Simulation summary

Within HSE06, Cl adatom on a freestanding h-BN monolayer (remark: not checked against measurements) is found to have a binding energy of the free neutral atom to the sheet (positive if bound) of 0.33 eV. Within ωB97M-V/C-PCM//B3LYP-D4 with no outer waters, the aqueous equilibrium [Cu(C3H4N2)(H2O)5]²⁺ + C3H4N2 ⇌ [Cu(C3H4N2)2(H2O)4]²⁺ + H2O (ligand, in any protonation state: pyrazole) (remark: the same calculation in ωB97M-V/SMD missed its lab check) is found to have a log₁₀ K_bind (25 °C) of 4.5. Within r²SCAN on HSE06 geometries, the (Ga_Zn–N_O) defect complex in monoclinic InGaZnO4 (P2/m) (Ga and Zn ordered in rows, charge +1, spin 1/2, on the O site with 2 Ga and 2 Zn at a mean 2.03 Å, about Cs symmetry, nucleus: In with 6 O at 2.14 to 2.22 Å, 3.22 Å from the atom with the most spin) (remark: the isotropic part lacks core polarization) is found to have an indium-115 isotropic HFC constant of -17.3 MHz and an anisotropic ¹¹⁵In hyperfine interaction constant b (A∥ = a + 2b) of -0.39 MHz. Within CCSD(T)//ωB97X-D3(BJ), gaseous RuClBr2 (name: dibromochlororuthenium) (remark: not checked against measurements) is found to have a vertical IP of 9.29 eV, an electron affinity at the fixed neutral geometry of 3.12 eV, an adiabatic EA of 3.83 eV and a VDE (anion) of 4.16 eV. the gas-phase electron-impact dissociative ionization SO(OH) + e⁻ → O⁺ + S(OH) + 2e⁻ was studied in ωB97M-V//ωB97X-D3(BJ) (remark: not checked against measurements; unsure, as CCSD(T) disagrees), where its 0 K thermochemical threshold energy equals 18.74 eV. an unsupported (100) nanosheet comprising 5 cationic layers of antipolar Pbca-HfO2 (indexed on a 10.0 × 5.2 × 5.0 Å cell, bare) was studied in HSE06 on r²SCAN+rVV10 geometries (remark: not checked against measurements; the k-mesh can miss a band edge), where its electron affinity (EA) from the bulk conduction band minimum, higher-vacuum-level face equals 2.64 eV and its bulk-based EA of the surface with the lower E_vac equals 2.38 eV. the carbon-depositing step CCCCC* → CCCC* + C* on the (211) face of iridium was studied in rev-vdW-DF2 (remark: not checked against measurements), where its reaction energy E_rxn, non-interacting separate adsorbates equals -0.45 eV. Within scalar-relativistic CCSD(T), an isolated pair of neutral Ca and Ga atoms (lowest electronic state found, head-on collision, by centre-of-mass energy) (remark: not checked against measurements) is found to have an internuclear separation at closest approach for E = 1000 eV of 0.521 Å and an internuclear separation at closest approach for E = 3000 eV of 0.3529 Å. the gas-phase reaction Si(OMe)3(acac) → Si(OMe)3 + acac (acac: acetylacetonato) was studied in PBE0-D3(BJ), where its shortest Si-O bond to the ligand that leaves, measured in the reactant before dissociation equals 1.749 Å, its r_max(Si–O), leaving ligand, reactant equals 1.936 Å, its cumulative Wiberg-Mayer bond order of the leaving ligand to the remaining fragment equals 0.93, its sum of Bader atomic charges over the leaving ligand in the reactant equals -0.83 e and its ΔE_elec for dissociation into unrelaxed fragments equals 515 kJ mol⁻¹. a 4-layer stack of InSe in AbbA BccB AbbA BccB stacking (sites lettered from the bottom, anions in capitals, in an applied vertical field D/ε0, positive upward, atoms held fixed, steps are vacuum above minus below, without the applied field's own drop) was studied in r²SCAN+rVV10 (remark: not checked against measurements), where its ΔV at D/ε0 = -1 V/nm equals -2888.0 mV, its ΔV at D/ε0 = -0.4 V/nm equals -1156.2 mV, its ΔV at D/ε0 = 0 V/nm equals -0.9 mV, its ΔV at D/ε0 = 0.4 V/nm equals 1154.3 mV, its ΔV at D/ε0 = 1 V/nm equals 2886.3 mV and its ΔV at D/ε0 = 2 V/nm equals 5777.1 mV. A Br atom (bonded to Si; one of 3 alike) of intact adsorbed SiBr4 on clean (010) face of orthorhombic NiSi (Pnma, shortest axis b) (coverage 0.89 per nm²) was studied in r²SCAN on r²SCAN+rVV10 geometries (remark: the thin slab distorts; the surface is metastable, as it has a lower form; at best metastable, as a reacted form is lower), where its Bader effective charge of bromine in the ground state equals -0.64 e and its range of initial-state Br 3d5/2 core-level shifts among like atoms (max − min) equals 0.18 eV. Within RPBE//rev-vdW-DF2, the reaction H2O* + O* → 2 OH* on Cu(111) (remark: not checked against measurements) is found to have a reaction energy E_rxn, non-interacting separate adsorbates of -0.26 eV.